DFT results

| crystal | system | theory | remark | r(Si-H) [angstrom] | r(Si-N) [angstrom] | Si(adsorbate)-N(surface) bond distance [angstrom] | z − z(top heavy atom of the adsorbate-free surface) [angstrom] |
|---|---|---|---|---|---|---|---|
| clean AlN(10-10) | Si atom (in C2H8NSi; bonded to 2 H and N, and to N of the surface) of reacted SiH3(NMe2) (split into C2H8NSi (on Al and N) and H (on Al)), coverage = 1.08/nm2 | r2SCAN+rVV10 | other products may be lower | 1.48 | 1.86 | 1.72 | 1.7 |